Computed values

Within HSE06+SOC, holes in LiTaO3 (Pnma) is found to have a S (600 K, doping 1e+18 cm⁻³) of 793 μV K⁻¹, a S (600 K, doping 1e+19 cm⁻³) of 595 μV K⁻¹, a S (600 K, doping 1e+20 cm⁻³) of 397 μV K⁻¹ and a S (600 K, doping 1e+21 cm⁻³) of 204 μV K⁻¹.
Hole transport in Bi3Mg2Sb3O14 (R-3m, rhombohedral) was studied in HSE06+SOC, where its S (600 K, doping 1e+18 cm⁻³) equals 777 μV K⁻¹, its S (600 K, doping 1e+19 cm⁻³) equals 579 μV K⁻¹, its S (600 K, doping 1e+20 cm⁻³) equals 380 μV K⁻¹ and its S (600 K, doping 1e+21 cm⁻³) equals 180 μV K⁻¹.
Within r2SCAN+SOC, conduction electrons in YIrGe2 (Immm, orthorhombic) (remark: The undoped crystal's own electrons and holes change the coefficient by 10 μV/K or more up to 10²⁰ per cm³ at 300 K, up to 10²¹ at 600 K and up to 10²¹ at 900 K, and the second set's often at heavier doping and lower temperature too. Those values hang on the overlap, and on giving electrons and holes the same relaxation time. HSE06 gives these bands no gap) is found to have a S (600 K, doping 1e+18 cm⁻³) of -10 μV K⁻¹, a S (600 K, doping 1e+19 cm⁻³) of -10 μV K⁻¹, a S (600 K, doping 1e+20 cm⁻³) of -9 μV K⁻¹ and a S (600 K, doping 1e+21 cm⁻³) of -8 μV K⁻¹.
Within HSE06+SOC, holes in rhombohedral BiI3 (R-3) is found to have a S (600 K, doping 1e+18 cm⁻³) of 724 μV K⁻¹, a S (600 K, doping 1e+19 cm⁻³) of 526 μV K⁻¹, a S (600 K, doping 1e+20 cm⁻³) of 327 μV K⁻¹ and a S (600 K, doping 1e+21 cm⁻³) of 128 μV K⁻¹.
Hole transport in titanite-type CaAlTaO5 was studied in HSE06+SOC, where its S (600 K, doping 1e+18 cm⁻³) equals 774 μV K⁻¹, its S (600 K, doping 1e+19 cm⁻³) equals 576 μV K⁻¹, its S (600 K, doping 1e+20 cm⁻³) equals 379 μV K⁻¹ and its S (600 K, doping 1e+21 cm⁻³) equals 188 μV K⁻¹.
Hole transport in Mg2Al2S5 (P-3m1, trigonal) was studied in HSE06+SOC, where its S (600 K, doping 1e+18 cm⁻³) equals 696 μV K⁻¹, its S (600 K, doping 1e+19 cm⁻³) equals 498 μV K⁻¹, its S (600 K, doping 1e+20 cm⁻³) equals 301 μV K⁻¹ and its S (600 K, doping 1e+21 cm⁻³) equals 104 μV K⁻¹.
Holes in PdSeO4 (C2/c) was studied in r2SCAN+SOC (remark: The undoped crystal's own electrons and holes change the coefficient by 10 μV/K or more up to 10¹⁸ per cm³ at 900 K, and the second set's often at heavier doping and lower temperature too. Those values hang on the gap, and on giving electrons and holes the same relaxation time. r2SCAN usually makes a gap too narrow. HSE06 gives these bands a gap of 3.26 eV; The holes are so heavy that they may hop rather than move in bands, which the calculation assumes), where its S (600 K, doping 1e+18 cm⁻³) equals 814 μV K⁻¹, its S (600 K, doping 1e+19 cm⁻³) equals 616 μV K⁻¹, its S (600 K, doping 1e+20 cm⁻³) equals 417 μV K⁻¹ and its S (600 K, doping 1e+21 cm⁻³) equals 218 μV K⁻¹.
Conduction electrons in ordered MoTe1.5Se0.5 (P3m1, trigonal) was studied in r2SCAN+SOC (remark: The undoped crystal's own electrons and holes change the coefficient by 10 μV/K or more up to 10¹⁸ per cm³ at 600 K and up to 10¹⁹ at 900 K, and the second set's often at heavier doping and lower temperature too. Those values hang on the gap, and on giving electrons and holes the same relaxation time. r2SCAN usually makes a gap too narrow. HSE06 gives these bands a gap of 0.94 eV), where its S (600 K, doping 1e+18 cm⁻³) equals -583 μV K⁻¹, its S (600 K, doping 1e+19 cm⁻³) equals -464 μV K⁻¹, its S (600 K, doping 1e+20 cm⁻³) equals -274 μV K⁻¹ and its S (600 K, doping 1e+21 cm⁻³) equals -111 μV K⁻¹.
Within HSE06+SOC, electrons in kieserite-type MgSeO4·H2O (C2/c) is found to have a S (600 K, doping 1e+18 cm⁻³) of -500 μV K⁻¹, a S (600 K, doping 1e+19 cm⁻³) of -305 μV K⁻¹ and a S (600 K, doping 1e+20 cm⁻³) of -129 μV K⁻¹.
Within r2SCAN+SOC, holes in Ba2As6O11 (P1) (remark: The holes are so heavy that they may hop rather than move in bands, which the calculation assumes) is found to have a S (600 K, doping 1e+18 cm⁻³) of 731 μV K⁻¹, a S (600 K, doping 1e+19 cm⁻³) of 533 μV K⁻¹, a S (600 K, doping 1e+20 cm⁻³) of 334 μV K⁻¹ and a S (600 K, doping 1e+21 cm⁻³) of 133 μV K⁻¹.
Within r2SCAN+SOC, holes in columbite-type MgV2O6 (Pbcn) is found to have a S (600 K, doping 1e+18 cm⁻³) of 760 μV K⁻¹, a S (600 K, doping 1e+19 cm⁻³) of 562 μV K⁻¹, a S (600 K, doping 1e+20 cm⁻³) of 365 μV K⁻¹ and a S (600 K, doping 1e+21 cm⁻³) of 177 μV K⁻¹.
Hole transport in Ba2SrB2S6 (C2/m, monoclinic) was studied in r2SCAN+SOC, where its S (600 K, doping 1e+18 cm⁻³) equals 659 μV K⁻¹, its S (600 K, doping 1e+19 cm⁻³) equals 461 μV K⁻¹, its S (600 K, doping 1e+20 cm⁻³) equals 266 μV K⁻¹ and its S (600 K, doping 1e+21 cm⁻³) equals 98 μV K⁻¹.
Hole transport in MgSiO3 post-perovskite was studied in r2SCAN+SOC, where its S (600 K, doping 1e+18 cm⁻³) equals 868 μV K⁻¹, its S (600 K, doping 1e+19 cm⁻³) equals 670 μV K⁻¹, its S (600 K, doping 1e+20 cm⁻³) equals 472 μV K⁻¹ and its S (600 K, doping 1e+21 cm⁻³) equals 278 μV K⁻¹.
Within HSE06+SOC, hole transport in BaSn2O3 (C2/c, monoclinic) is found to have a S (600 K, doping 1e+18 cm⁻³) of 617 μV K⁻¹, a S (600 K, doping 1e+19 cm⁻³) of 418 μV K⁻¹, a S (600 K, doping 1e+20 cm⁻³) of 223 μV K⁻¹ and a S (600 K, doping 1e+21 cm⁻³) of 63 μV K⁻¹.
Within HSE06+SOC, electrons in Sr2La2O5 (Cmce) is found to have a S (600 K, doping 1e+18 cm⁻³) of -626 μV K⁻¹, a S (600 K, doping 1e+19 cm⁻³) of -429 μV K⁻¹, a S (600 K, doping 1e+20 cm⁻³) of -235 μV K⁻¹ and a S (600 K, doping 1e+21 cm⁻³) of -72 μV K⁻¹.
Within HSE06+SOC, holes in LaY3Sc4O12 (Pm) is found to have a S (600 K, doping 1e+18 cm⁻³) of 730 μV K⁻¹, a S (600 K, doping 1e+19 cm⁻³) of 532 μV K⁻¹, a S (600 K, doping 1e+20 cm⁻³) of 338 μV K⁻¹ and a S (600 K, doping 1e+21 cm⁻³) of 168 μV K⁻¹.
Within HSE06+SOC, hole transport in Cs2PtC2 (P-3m1, trigonal) is found to have a S (600 K, doping 1e+18 cm⁻³) of 713 μV K⁻¹, a S (600 K, doping 1e+19 cm⁻³) of 515 μV K⁻¹, a S (600 K, doping 1e+20 cm⁻³) of 315 μV K⁻¹ and a S (600 K, doping 1e+21 cm⁻³) of 106 μV K⁻¹.
Electrons in Li2B4O7 (I41cd) was studied in r2SCAN+SOC, where its S (600 K, doping 1e+18 cm⁻³) equals -534 μV K⁻¹, its S (600 K, doping 1e+19 cm⁻³) equals -337 μV K⁻¹, its S (600 K, doping 1e+20 cm⁻³) equals -154 μV K⁻¹ and its S (600 K, doping 1e+21 cm⁻³) equals -42 μV K⁻¹.
Electrons in TiSnGeO6 (P-31c) was studied in r2SCAN+SOC, where its S (600 K, doping 1e+18 cm⁻³) equals -653 μV K⁻¹, its S (600 K, doping 1e+19 cm⁻³) equals -455 μV K⁻¹, its S (600 K, doping 1e+20 cm⁻³) equals -262 μV K⁻¹ and its S (600 K, doping 1e+21 cm⁻³) equals -102 μV K⁻¹.
Within HSE06+SOC, hole transport in ZnGeF6 (R-3, rhombohedral) (remark: The holes are so heavy that they may hop rather than move in bands, which the calculation assumes) is found to have a S (600 K, doping 1e+18 cm⁻³) of 902 μV K⁻¹, a S (600 K, doping 1e+19 cm⁻³) of 704 μV K⁻¹, a S (600 K, doping 1e+20 cm⁻³) of 505 μV K⁻¹ and a S (600 K, doping 1e+21 cm⁻³) of 307 μV K⁻¹.
Within r2SCAN+SOC, hole transport in Mg2ZnSeS2 (Cmc2_1, orthorhombic) is found to have a S (600 K, doping 1e+18 cm⁻³) of 704 μV K⁻¹, a S (600 K, doping 1e+19 cm⁻³) of 506 μV K⁻¹, a S (600 K, doping 1e+20 cm⁻³) of 312 μV K⁻¹ and a S (600 K, doping 1e+21 cm⁻³) of 144 μV K⁻¹.
Within r2SCAN+SOC, holes in hexagonal InGaO3 (P63/mmc) is found to have a S (600 K, doping 1e+18 cm⁻³) of 844 μV K⁻¹, a S (600 K, doping 1e+19 cm⁻³) of 646 μV K⁻¹, a S (600 K, doping 1e+20 cm⁻³) of 448 μV K⁻¹ and a S (600 K, doping 1e+21 cm⁻³) of 254 μV K⁻¹.
Within r2SCAN+SOC, hole transport in ordered Hg0.5Cd0.5S (Pmn2_1, orthorhombic) (remark: The undoped crystal's own electrons and holes change the coefficient by 10 μV/K or more up to 10¹⁸ per cm³ at 600 K and up to 10¹⁹ at 900 K, and the second set's often at heavier doping and lower temperature too. Those values, of which some even have their sign reversed, hang on the gap, and on giving electrons and holes the same relaxation time. r2SCAN usually makes a gap too narrow. HSE06 gives these bands a gap of 1.25 eV) is found to have a S (600 K, doping 1e+18 cm⁻³) of 632 μV K⁻¹, a S (600 K, doping 1e+19 cm⁻³) of 447 μV K⁻¹, a S (600 K, doping 1e+20 cm⁻³) of 260 μV K⁻¹ and a S (600 K, doping 1e+21 cm⁻³) of 109 μV K⁻¹.
Hole transport in Ca4NF5 (Immm, orthorhombic) was studied in HSE06+SOC, where its S (600 K, doping 1e+18 cm⁻³) equals 769 μV K⁻¹, its S (600 K, doping 1e+19 cm⁻³) equals 571 μV K⁻¹, its S (600 K, doping 1e+20 cm⁻³) equals 374 μV K⁻¹ and its S (600 K, doping 1e+21 cm⁻³) equals 184 μV K⁻¹.
Hole transport in epsilon-Bi2O3 (Pccn, orthorhombic) was studied in HSE06+SOC, where its S (600 K, doping 1e+18 cm⁻³) equals 651 μV K⁻¹, its S (600 K, doping 1e+19 cm⁻³) equals 454 μV K⁻¹, its S (600 K, doping 1e+20 cm⁻³) equals 265 μV K⁻¹ and its S (600 K, doping 1e+21 cm⁻³) equals 126 μV K⁻¹.
Holes in SrC2O2N2 (R3c) was studied in HSE06+SOC, where its S (600 K, doping 1e+18 cm⁻³) equals 790 μV K⁻¹, its S (600 K, doping 1e+19 cm⁻³) equals 591 μV K⁻¹, its S (600 K, doping 1e+20 cm⁻³) equals 392 μV K⁻¹ and its S (600 K, doping 1e+21 cm⁻³) equals 186 μV K⁻¹.
Electrons in chalcopyrite ZnGeSb2 (I-42d) was studied in r2SCAN+SOC (remark: The undoped crystal's own electrons and holes change the coefficient by 10 μV/K or more up to 10¹⁸ per cm³ at 300 K, up to 10¹⁹ at 600 K and up to 10²⁰ at 900 K, and the second set's often at heavier doping and lower temperature too. Those values hang on the gap, and on giving electrons and holes the same relaxation time. r2SCAN usually makes a gap too narrow. HSE06 gives these bands a gap of 0.47 eV), where its S (600 K, doping 1e+18 cm⁻³) equals -134 μV K⁻¹, its S (600 K, doping 1e+19 cm⁻³) equals -240 μV K⁻¹, its S (600 K, doping 1e+20 cm⁻³) equals -162 μV K⁻¹ and its S (600 K, doping 1e+21 cm⁻³) equals -64 μV K⁻¹.
Within r2SCAN+SOC, hole transport in CsNb(PO4)2 (C2/m, monoclinic) (remark: The holes are so heavy that they may hop rather than move in bands, which the calculation assumes) is found to have a S (600 K, doping 1e+18 cm⁻³) of 781 μV K⁻¹, a S (600 K, doping 1e+19 cm⁻³) of 583 μV K⁻¹, a S (600 K, doping 1e+20 cm⁻³) of 385 μV K⁻¹ and a S (600 K, doping 1e+21 cm⁻³) of 189 μV K⁻¹.
Hole transport in smirnite (Bi2O2(TeO3)) was studied in HSE06+SOC, where its S (600 K, doping 1e+18 cm⁻³) equals 639 μV K⁻¹, its S (600 K, doping 1e+19 cm⁻³) equals 441 μV K⁻¹, its S (600 K, doping 1e+20 cm⁻³) equals 246 μV K⁻¹ and its S (600 K, doping 1e+21 cm⁻³) equals 67 μV K⁻¹.
Conduction electrons in YF3 (P-3c1, trigonal) was studied in HSE06+SOC (remark: The electrons are so heavy that they may hop rather than move in bands, which the calculation assumes), where its S (600 K, doping 1e+18 cm⁻³) equals -829 μV K⁻¹, its S (600 K, doping 1e+19 cm⁻³) equals -631 μV K⁻¹, its S (600 K, doping 1e+20 cm⁻³) equals -432 μV K⁻¹ and its S (600 K, doping 1e+21 cm⁻³) equals -231 μV K⁻¹.
Holes in LaCO (C2/m) was studied in HSE06+SOC, where its S (600 K, doping 1e+18 cm⁻³) equals 736 μV K⁻¹, its S (600 K, doping 1e+19 cm⁻³) equals 538 μV K⁻¹, its S (600 K, doping 1e+20 cm⁻³) equals 341 μV K⁻¹ and its S (600 K, doping 1e+21 cm⁻³) equals 157 μV K⁻¹.
Hole transport in Ir3Ge7 (Im-3m, cubic) was studied in r2SCAN+SOC (remark: The undoped crystal's own electrons and holes change the coefficient by 10 μV/K or more up to 10²¹ per cm³ at 300 K, up to 10²¹ at 600 K and up to 10²¹ at 900 K, and the second set's often at heavier doping and lower temperature too. Those values hang on the overlap, and on giving electrons and holes the same relaxation time. HSE06 gives these bands no gap), where its S (600 K, doping 1e+18 cm⁻³) equals 43 μV K⁻¹, its S (600 K, doping 1e+19 cm⁻³) equals 43 μV K⁻¹, its S (600 K, doping 1e+20 cm⁻³) equals 46 μV K⁻¹ and its S (600 K, doping 1e+21 cm⁻³) equals 39 μV K⁻¹.